First-principles data

tetragonal V5W3Pd4 (I4mm) (I4mm ordered phase, 33% dissimilar pairs) was studied in HISS, where its density of states within about 0.4 eV of the Fermi energy equals 0.484 states/eV per atom.

Within r2SCAN, cubic MgIn3 (Pm-3m) is found to have a density of states within about 0.4 eV of the Fermi energy of 0.370 states/eV per atom, a G_VRH of 6.86 GPa, a Hill Young's modulus E_H of 19.60 GPa, an elastic constant C11 of 62.37 GPa, an elastic constant C12 of 36.46 GPa and an elastic constant C44 of 4.36 GPa.

Within LDA, orthorhombic Al7N3As3Sb (Imm2) is found to have a density of states within about 0.4 eV of the Fermi energy of 0.127 states/eV per atom.

Within HSE06, rhombohedral Zr3TaSe8 (R-3m) is found to have a density of states within about 0.4 eV of the Fermi energy of 0.279 states/eV per atom.

orthorhombic LuPdAl (Pnma) (uniaxial [001] strain of +3%, laterally clamped) was studied in r²SCAN+SOC, where its density of states within about 0.4 eV of the Fermi energy equals 0.437 states/eV per atom.

monoclinic barium nitride (C2/m) was studied in LDA, where its density of states within about 0.4 eV of the Fermi energy equals 0.537 states/eV per atom.

Within LDA, hexagonal UPt4B (P6/mmm) (+1.5% (11-20) biaxial strain, out-of-plane dimension fixed) is found to have a density of states within about 0.4 eV of the Fermi energy of 1.543 states/eV per atom, a spin polarization around the Fermi energy of 75.53 %, a maximum local spin moment of 2.027 μB and a mean in-plane stress (negative in compression) of 7.914 GPa.

Within TASK, VTi2Si3C6 (P3m1) (at 8 GPa) is found to have a density of states within about 0.4 eV of the Fermi energy of 0.257 states/eV per atom.

Within r2SCAN, HfZrSn2As2 (Pmma) is found to have a density of states within about 0.4 eV of the Fermi energy of 0.409 states/eV per atom and an energy relative to the P4mm ordering of -0.656 meV atom⁻¹.

Within PBEsol, Sc3Ni2Cu (P-3m1) (-2.4% biaxial strain in the (0001) plane, other dimensions held) is found to have a density of states within about 0.4 eV of the Fermi energy of 0.690 states/eV per atom, an E_strain of 15.40 meV atom⁻¹ and a mean in-plane stress (negative in compression) of -7.000 GPa.

tetragonal PtNiAl2 (P4/mmm) (P4/mmm ordered phase, 33% dissimilar pairs) was studied in PBEsol, where its density of states within about 0.4 eV of the Fermi energy equals 0.415 states/eV per atom.

Within rVV10, orthorhombic W3ZrS6Te2 (Imm2) (uniaxial [001] strain of +2%, laterally clamped) is found to have a density of states within about 0.4 eV of the Fermi energy of 0.441 states/eV per atom, an E_strain of 3.976 meV atom⁻¹ and an axial stress under uniaxial loading (tensile positive) of 2.930 GPa.

trigonal BaSrCo4O8 (P-31m) (keeping the BaSrFe4O8 lattice) was studied in LDA, where its density of states within about 0.4 eV of the Fermi energy equals 0.956 states/eV per atom, its spin polarization around the Fermi energy equals -8.53 % and its maximum local spin moment equals 1.645 μB.

trigonal VPt4S6Se4 (P3m1) was studied in rev-vdW-DF2, where its density of states within about 0.4 eV of the Fermi energy equals 0.301 states/eV per atom, its spin polarization around the Fermi energy equals 51.55 % and its maximum local spin moment equals 1.366 μB.

Within HSE03, Ca4Cu8SiGeAs6 (I-42m) is found to have a density of states within about 0.4 eV of the Fermi energy of 0.226 states/eV per atom.

Within LDA, trigonal SbGaN2 (P-3m1) is found to have a density of states within about 0.4 eV of the Fermi energy of 0.174 states/eV per atom.

Pd5RhCo10 (C222) was studied in optPBE-vdW, where its density of states within about 0.4 eV of the Fermi energy equals 1.161 states/eV per atom, its spin polarization around the Fermi energy equals -59.10 % and its maximum local spin moment equals 1.788 μB.

Within PBEsol+SOC, trigonal Ba3OsSb2O6 (P-3m1) is found to have a density of states within about 0.4 eV of the Fermi energy of 0.355 states/eV per atom.

Ti2Al3Co3 (R-3m) (on the lattice of Ti2Al3Pt3) was studied in r2SCAN (remark: doubtful: the average over energy may be far from the value at the Fermi level itself, and can even change the other way), where its density of states within about 0.4 eV of the Fermi energy equals 0.809 states/eV per atom.

monoclinic TiZrN2 (C2/m) (+1.6% [010] uniaxial strain) was studied in r2SCAN, where its density of states within about 0.4 eV of the Fermi energy equals 0.389 states/eV per atom, its E_strain equals 3.168 meV atom⁻¹ and its axial stress under uniaxial loading (tensile positive) equals 5.912 GPa.

orthorhombic Ru2TaVO8 (Imm2) (+2.4% (010) biaxial strain, out-of-plane dimension fixed) was studied in r²SCAN+SOC, where its density of states within about 0.4 eV of the Fermi energy equals 0.449 states/eV per atom.

orthorhombic YPtNi3Pd (Imma) was studied in HSE06, where its density of states within about 0.4 eV of the Fermi energy equals 0.668 states/eV per atom.

orthorhombic SrCaNb2O6 (Pmn21) (+2.25% [010] uniaxial strain) was studied in LDA, where its density of states within about 0.4 eV of the Fermi energy equals 0.302 states/eV per atom.

Measurements on MnGaGe (Cu2Sb type, P4/nmm) find an ordered moment of 1.66 μB (for Mn, M(I) site). tetragonal MnGaGe (P4/nmm) (AFM, alternating (100) planes) was studied in r2SCAN, where its density of states within about 0.4 eV of the Fermi energy equals 0.414 states/eV per atom, its maximum local spin moment equals 3.461 μB and its total energy relative to the ferromagnetically initialized calculation equals -21.86 meV per Mn atom.

trigonal TaWS2Te2 (P3m1) (-1.2% biaxial strain parallel to (0001)) was studied in OFR2 (remark: doubtful: the average over energy may be far from the value at the Fermi level itself, and can even change the other way), where its density of states within about 0.4 eV of the Fermi energy equals 0.502 states/eV per atom.

Within OFR2, cubic ScCu2Zn (Pm-3m) is found to have a density of states within about 0.4 eV of the Fermi energy of 0.511 states/eV per atom.

Au2InSn (Pm) (Pm order with 100% unlike pairs) was studied in r2SCAN, where its density of states within about 0.4 eV of the Fermi energy equals 0.375 states/eV per atom.

Within LDA, trigonal TaSn3Se8 (P-3m1) is found to have a density of states within about 0.4 eV of the Fermi energy of 0.225 states/eV per atom.

Within TM, Mo4Cr3WMn4Al4 (P-43m) is found to have a density of states within about 0.4 eV of the Fermi energy of 0.652 states/eV per atom, a spin polarization around the Fermi energy of -66.90 % and a maximum local spin moment of 1.466 μB.

Within PBEsol, orthorhombic ZrMoSi (Pnma) is found to have a density of states within about 0.4 eV of the Fermi energy of 0.473 states/eV per atom.

Within HSE06, hexagonal W3Te4 (P63/m) is found to have a density of states within about 0.4 eV of the Fermi energy of 0.422 states/eV per atom.

Within rev-vdW-DF2, monoclinic HfTi3Se8 (C2/m) (+1.5% biaxial strain parallel to (001)) (remark: doubtful: the average over energy may be far from the value at the Fermi level itself, and can even change the other way) is found to have a density of states within about 0.4 eV of the Fermi energy of 0.299 states/eV per atom.